revPBE gives Hf2ZrTiO8 (Pm, no. 6) a theoretical bandgap of 3.1 eV. DFT-LDA predicts that AgInTe2 (P3m1) has a DOS at EF of 0.178 states/eV per atom and an average Fermi velocity of 2.363 10⁵ m/s. GGA-PBEsol predicts that Hf5Ge3 (P63/mcm, no. 193) has a DOS within ~0.4 eV of EF of 0.491 states/eV per atom. r²SCAN predicts that Pd3Nb2Se8 (Pbam) (-1% biaxial strain in the (001) plane) has a directional harmonic mean hole mass ⟨1/mh*⟩⁻¹ of 0.714 m0, an elastic strain energy of 0.951 meV per atom and an average of the two in-plane principal stresses (tension taken as positive) of -0.549 GPa.